We ran DFT-r2SCAN on a dilute Os solute in Ti4GeSi3 [P21/m] and found that its Os solution energy E_sol is 0.92 eV, its E_sol(Os) at the solubility limit is 1.85 eV and its volume change per Os solute atom is -3.7 Å^3.